With LAK on r2SCAN geometries, we obtain for an In atom (bonded to 5 O at 2.12 to 2.18 Å) in a-InGaZnO4 (low density, 4.75 g/cc) (pristine structure from quench run 3) (remark: such values missed their lab check, which had only other elements; a learned potential made the glass) a C_Q (e²qQ/h) of ¹¹⁵In of -38 MHz.